Calculated properties

[PW91] Al3NiGd (I4mm): near-Fermi-level density of states (DOS, window half-width ≈ 0.2 eV) = 0.505 states/eV per atom, near-EF spin polarization = -11.65 %, maximum local spin moment = 6.993 μB
[r2SCAN] WBiLiO6 (Imma), lattice fixed to that of LiSbWO6: average electron effective mass = 0.85 m_e
[SevenNet-0 (machine-learned potential)] Cd3Pb5O8 (Imm2) (remark: doubtful: it relaxed to a cell whose proportions differ from the given one's by over 8%): E_f = -1.01 eV per atom
[PBE] Eu2STe (P4/mmm): atomic volume = 30.4 Å3/atom